Computed values

Al(CH3CH(CH2)CH3)2(N(CH3)2) adsorbed on Al-terminated D023-ZrAl3(110) by rev-vdW-DF2 (remark: some starts fell apart, so it may be short-lived) → intra-adsorbate C–N bond length 1.48 angstrom